Simulation summary

ordered AlSb₀.₇₅As₀.₂₅ (P4̄3m, no. 215), Y_Al defect, chemically ordered alloy, growth conditions giving the lowest formation energy, Δμ(Y) = -2.46 eV, Δμ(Al) = 0 eV with respect to elemental Y and Al by r²SCAN+rVV10 with HSE06 band edges (remark: not checked against measurements) → defect formation energy ΔHD,q (q = 0, EF = EV) 2.08 eV, formation energy with the Fermi level at midgap 2.08 eV
ordered In₀.₂₅Al₀.₇₅As (P4̄3m, no. 215), Taᵢ defect, ordered alloy, under the most favorable growth conditions for the defect, Δμ_Ta = -0.49 eV relative to the elemental phase by r²SCAN with HSE06 band edges (remark: a lower state may be missing; an unsure finite-size correction; not checked against measurements) → defect formation energy ΔHD,q (q = +5, EF = EV) 2.66 eV, defect formation energy ΔHD,q (q = +4, EF = EV) 2.55 eV, defect formation energy ΔHD,q (q = +3, EF = EV) 2.23 eV
BiSbTe3 (P2/m), Hf on Sb's site, an ordered alloy, in the growth that favours it most, with chemical potentials relative to the elements of -2.5 eV for Hf and 0 eV for Sb by r²SCAN+rVV10 with HSE06 band edges (remark: an unsure finite-size correction; not checked against measurements) → defect formation energy ΔHD,q (q = +1, EF = EV) 0.19 eV, formation energy with the Fermi level at midgap 0.49 eV
ordered Mg₀.₅Zn₀.₅O (Pmc2₁, no. 26), Pt_Mg defect, ordered compound, μi set to the pure elements by HSE06 (remark: a hybrid suits this metal reservoir poorly; not checked against measurements) → defect formation energy ΔHD,q (q = -2, EF = EV) 14.17 eV
Zn4SeS3 (P-43m), interstitial Al, an ordered alloy, in the growth that favours it most, with chemical potentials relative to the elements of -0.28 eV for Al by r²SCAN with HSE06 band edges (remark: a lower state may be missing; the guest may have taken a host atom's site; not checked against measurements) → defect formation energy ΔHD,q (q = +1, EF = EV) 1.52 eV
cubic strontium titanate (Pm3̄m, no. 221), Pdᵢ defect, dopant-favourable growth limit, μ_Pd − μ_Pd(elemental) = 0 eV by r²SCAN with HSE06 band edges (remark: a lower state may be missing; not checked against measurements) → defect formation energy ΔHD,q (q = +2, EF = EV) -0.37 eV, defect formation energy ΔHD,q (q = 0, EF = EV) 5.38 eV, formation energy with the Fermi level at midgap 2.96 eV
luzonite Ga₀.₇₅Al₀.₂₅As (P4̄3m, no. 215), Ge_As defect, chemically ordered alloy, growth conditions giving the lowest formation energy, Δμ(Ge) = 0 eV, Δμ(As) = -0.9 eV with respect to elemental Ge and As by r²SCAN with HSE06 band edges (remark: not checked against measurements) → defect formation energy ΔHD,q (q = 0, EF = EV) 0.98 eV, defect formation energy ΔHD,q (q = -1, EF = EV) 1.11 eV, formation energy with the Fermi level at midgap 0.28 eV
ordered Mg₀.₅Zn₀.₅Se (P4̄m2, no. 115), Rh_Zn defect, chemically ordered alloy, growth conditions giving the lowest formation energy, Δμ(Rh) = -0.05 eV, Δμ(Zn) = -0.82 eV with respect to elemental Rh and Zn by r²SCAN+rVV10 with HSE06 band edges (remark: the defect may not keep this charge in a larger cell; an unsure finite-size correction; not checked against measurements) → defect formation energy ΔHD,q (q = +3, EF = EV) 1.34 eV
hexagonal cadmium selenide, Liᵢ defect, dopant-favourable growth limit, μ_Li − μ_Li(elemental) = -1.41 eV by r²SCAN+rVV10 with HSE06 band edges + a hydrogenic model with r²SCAN's band mass (remark: a lower state may be missing; not checked against measurements) → defect formation energy ΔHD,q (q = 0, EF = EV) 0.64 eV
YAG (Y3Al5O12) (Ia-3d), Co on Y's site, in the growth that favours it most, with chemical potentials relative to the elements of -1.77 eV for Co and -8.43 eV for Y by r²SCAN with HSE06 band edges (remark: an unsure finite-size correction; not checked against measurements) → defect formation energy ΔHD,q (q = -3, EF = EV) 17.04 eV
ScAl7N8 (Cm), Ca on Al's site, an ordered alloy, on the 2a site with 4 N neighbours at a mean 1.91 Å, in the growth that favours it most, with chemical potentials relative to the elements of -1.15 eV for Ca and -2.23 eV for Al by r²SCAN with HSE06 band edges + a polaron self-interaction correction (remark: the host itself is unstable; the chemical potentials are unsure; not converged with the cell's size; not checked against measurements) → defect formation energy ΔHD,q (q = 0, EF = EV) 2.63 eV
arsenic triselenide (C2/m, no. 12), Siᵢ defect, dopant-favourable growth limit, μ_Si − μ_Si(elemental) = -1.1 eV by r²SCAN+rVV10 with HSE06 band edges (remark: a lower state may be missing; not checked against measurements) → defect formation energy ΔHD,q (q = 0, EF = EV) 1.84 eV